Calculated properties

Formula & Symmetry & Case & Theory & E_form [eV] \\
\hline
tetragonal CaAg9Al2 & I41/amd, tetragonal & neutral vacancy on the calcium sublattice (V_Ca), Ca-rich & r2SCAN meta-GGA & 3.11 \\
Rb2CuTaSe4 & Fddd & neutral Cu vacancy, Cu-rich & r2SCAN meta-GGA & 1.56 \\